First-principles data

crystal & symmetry & method & remark & result \\
\hline
BaHgBr6 & P2/m & r²SCAN+rVV10 & - & valence-band separation Ev1 − Ev2 0.04 eV \\
La4AuTe3 & Cmmm & r²SCAN+rVV10 & metallic, and in good metals electrons carry most of the heat & Pugh's ductility index (B/G) 2.30; compressional wave velocity 3.60 km s⁻¹; vt 1.89 km s⁻¹; average speed of sound 2.11 km s⁻¹; T_Debye 196 K; minimum lattice thermal conductivity κ_min 0.40 W m-1 K-1 \\
GdGaGe2O7 & P2_1/c & DFT-r2SCAN & - & total magnetic moment per atom 0.64 μ_B/atom \\
Na3TiP3O9N & P1 & r²SCAN+U & - & electron effective mass me* at 12° to [110] 34 m0; electron effective mass me* at 12° to [1−10] 35 m0 \\
α′H-Ca2SiO4 & Pnma & r²SCAN shifted to the HSE06 gap & - & direct optical absorption onset E_onset at 1 μm⁻¹ 6.71 eV; calculated absorption onset energy minus bandgap 0.52 eV; direct optical absorption onset E_onset at 10 μm⁻¹ 7.41 eV; absorption coefficient at 589 nm from direct transitions 0.00 per μm; η_max of an ideal 0.5 μm thick solar cell (direct transitions only) 0.0 % \\
Ce3PdPt2Sn3 & P-62m & DFT-r2SCAN & - & ρλ along the worst axis 55.4 ×10⁻¹⁶ Ω m²; degree of spin polarization of the current -5 % \\
quaternary Heusler VCoRuSi & - & DFT-r2SCAN & - & formation energy -0.54 eV per atom \\
Y5Pd2As & I4/mcm & DFT-r2SCAN & - & unscreened Drude ħω_p 1.94 eV; smallest principal Drude plasma energy ħω_p 1.89 eV; lowest plasmon energy 13.12 eV; plasmonic quality factor −ε1/ε2 at 633 nm 0.35; total solar absorptance of an opaque surface 46 %; T_vis of a 10 nm film 41 % \\
NaCl-type HoSb & - & r²SCAN+rVV10 & - & N_5d(EF) of Ho in states/(eV·Ho atom) 0.13; N_5s(EF) of Sb in states/(eV·Sb atom) 0.00; N_5p(EF) of Sb in states/(eV·Sb atom) 0.089 \\
ordered LaRh2Ga1.5Al0.5 & P-4m2 & DFT-r2SCAN & - & unscreened Drude ħω_p 3.79 eV; smallest principal Drude plasma energy ħω_p 3.02 eV; lowest plasmon energy 13.43 eV; total solar absorptance of an opaque surface 40 %; T_vis of a 10 nm film 23 %; width of the energy range where the principal components of Re ε differ in sign 0.00 eV \\
Mo2RhPt5 & Amm2 & DFT-r2SCAN & - & Mo 4d orbital occupancy per atom 5.1; centroid of the occupied Mo 4d PDOS (EF = 0) -3.42 eV; Rh 4d orbital occupancy per atom 8.2; centroid of the occupied Rh 4d PDOS (EF = 0) -2.91 eV; Pt 5d orbital occupancy per atom 8.9; centroid of the occupied Pt 5d PDOS (EF = 0) -4.07 eV \\
TlCaTeBr & R3m & r²SCAN+rVV10 & - & energy above the convex hull 35 meV atom⁻¹; atomization energy per atom 3.58 eV per atom; mass per unit volume 5.46 g cm⁻³; ΔHf (incl. SOC) -1.404 eV per atom \\
MoMnFe2 & F-43m & DFT-r2SCAN & - & N_4d(EF) of Mo in states/(eV·Mo atom) 0.82; N_3d(EF) of Mn in states/(eV·Mn atom) 0.65; N_3d(EF) of Fe in states/(eV·Fe atom) 0.45 \\
Cs2ThPu3O12 & C2/m & DFT-HSE06 & - & calculated band gap 2.18 eV \\
Ge7Si9 & P1 & DFT-r2SCAN & - & energy above the convex hull 9 meV atom⁻¹; atomization energy per atom 4.31 eV per atom; mass per unit volume 3.73 g cm⁻³ \\
YPdAuSn & F-43m & DFT-r2SCAN & - & cell volume per atom 20.2 A^3/atom \\